| Compound | System | Functional | Remark | Result |
|---|---|---|---|---|
| elementary step CH₃NHCH* + * → CH₃NHC* + H* on Ru(101̄1) | - | rev-vdW-DF2 | not checked against measurements | reaction energy relative to isolated adsorbed species, without coadsorbate interactions -0.63 eV |
| elementary step SiH₂Cl* + * → SiHCl* + H* on Mo(110) | - | rev-vdW-DF2 | not checked against measurements | reaction energy relative to isolated adsorbed species, without coadsorbate interactions -0.42 eV |
| β-Si₃N₄(0001) at a coverage of 6.0 F nm⁻² plus 6.0 NH nm⁻² | ligand transfer F* + Sn(acac)2 → acac* + SnF(acac), which hands acac to a top Si atom (originally bonded to 3 N and 1 F), periodic surface cell, 1.50 nm² in area | HSE06-D3(BJ)//r2SCAN+rVV10 | not checked against measurements; the product has a lower form | energy of reaction between the separated reactants and the separated products 0.68 eV; ΔE_des of the gaseous product 1.08 eV |
| amorphous SiO2 with 4.1 OH per nm² | reaction O-H* + Mo(NtBu)2(NMe2)2 → O-Mo(NtBu)2(NMe2)* + HNMe2 (Mo(NtBu)2(NMe2)2 = bis(tert-butylimido)bis(dimethylamido)molybdenum) at a full inhibitor layer of acetic acid (bound by AcOH + OH* → C2H3O2* + H2O; 3.4 per nm²), 1.45 nm² cell | rev-vdW-DF2//r2SCAN+rVV10 | not checked against measurements; one patch of a glass that a learned potential made; the slab has a lower form | E(adsorbed products) − E(separated reactants) -0.08 eV |
| otherwise clean Si(001)-2×1 under −1.5% in-plane strain | reaction H* + H* → H2(g) (recombinative desorption) at the two atoms of one dimer (Si-H and Si-H), slab model with a 2.29 nm² lateral cell | rev-vdW-DF2//r2SCAN+rVV10 | not checked against measurements | reaction energy with products at infinite separation 1.79 eV; energy of reaction to the adsorbed products (desorption not included) 1.71 eV; energy of desorption of the gaseous product 0.07 eV |
| elementary step CH₃CH₂CHC* + * → CH₃CHCHC* + H* on Ir(111) | - | r2SCAN+rVV10//rev-vdW-DF2 | not checked against measurements | reaction energy relative to isolated adsorbed species, without coadsorbate interactions -0.06 eV |
| *MoO₂I₂ → *MoO₂I + *I on Mo₃Si(110) (Si-terminated) | - | RPBE//rev-vdW-DF2 | this method puts whole depositions too far uphill | reaction energy relative to isolated adsorbed species, without coadsorbate interactions -0.23 eV |
| SiHF* → SiF* + H* on the Si-terminated tetragonal MoSi₂(112) surface | - | r2SCAN+rVV10//rev-vdW-DF2 | not checked against measurements; the surface itself rearranges | reaction energy relative to isolated adsorbed species, without coadsorbate interactions -0.15 eV |